DFT results

crystal & symmetry & case & theory & remark & result \\
\hline
SiF$_2$ on hydroxylated monoclinic ZrO$_2$($\bar{1}$11) with 4.5 bridging OH per nm² & - & coverage 0.75 per nm², intact & rev-vdW-DF2//r²SCAN+rVV10 & not checked against measurements; a bond of the surface opens & E$_{ad}$ (negative values indicate attraction to the surface) -1.79 eV \\
monoclinic IGZO & P2/m, no. 10 & interstitial N atom, Ga and Zn ordered in rows, charge +2, spin 1/2, about Cs symmetry, nucleus: In with 6 O at 2.11 to 2.23 Å, 4.46 Å from the atom with the most spin, mean of 2 alike & PBEsol on HSE06 geometries & - & N↑ − N↓ in the atom's Voronoi cell 0.001 electrons \\